First-principles data

α-GeTe [R3m], Mg substituting for Ge, 1 in 16 by r2SCAN meta-GGA -> lattice constant a 4.194 Å, c-axis lattice parameter 10.98 Å, average distance from the dopant site to its 6 nearest neighbors 3.025 Å, per-atom volume change ΔV/V0 -0.488 %